First-principles data

arsenopyrite iron arsenide sulfide was studied in r2SCANh, where its calculated minimum direct energy gap equals 1.65 eV, its calculated band gap including spin-orbit coupling equals 1.37 eV, its D_calc equals 6.41 g/cc and its E_compound − E_competing phases equals 196 meV/atom. In the lab, it shows a band gap of 0.78 eV and a density of 6 g/cm³ (arsenopyrite, specific gravity). Ra2GaPS5 [#62] (spin-restricted) was studied in r2SCAN+rVV10, where its D_calc equals 4.72 g/cc and its E_coh equals 4.24 eV per atom. VCo2B4 [#71] was studied in r2SCAN+rVV10, where its shear modulus μ equals 215 GPa and its modulus of elasticity equals 526 GPa. HfP2S6 [#43] was studied in r2SCAN meta-GGA, where its bulk modulus equals 13 GPa. Within HSE06 hybrid DFT, BaCa2Si3O9 [#2] is found to have a calculated energy band gap of 6.58 eV. MnNi3Ga [#15] was studied in r2SCAN meta-GGA, where its formation energy from the elements equals -0.28 eV per atom. BaCa2MgSi2O8 [#147] was studied in diffusion Monte Carlo on cohesion (with LDA's fixed nodes, against r2SCAN), where its DMC correction to the cohesive energy equals -0.08 eV per atom. delafossite CuInO2 [R-3m] was studied in the RPA on a second structure type (on r2SCAN's orbitals), where its relative energy of the chalcopyrite polymorph in the random-phase approximation equals 306 meV/atom and its magnitude of the RPA energy difference from the chalcopyrite phase equals 306 meV/atom.